DFT results

When the reaction SiMe2(NMe2)2 → C6H17N2Si* + H* (by C-H scission; SiMe2(NMe2)2 = bis(dimethylamino)dimethylsilane) on Pt(111) (clean surface) (1.07 nm² of surface per supercell) is calculated with r²SCAN+rVV10 (remark: its electronic state is in doubt), the Bader charge of the reacting Pt atom at the transition state is 0.01 e, the Bader charge of the reacting C atom at the transition state is -0.91 e and the Bader charge of the reacting H atom at the transition state is 0.12 e.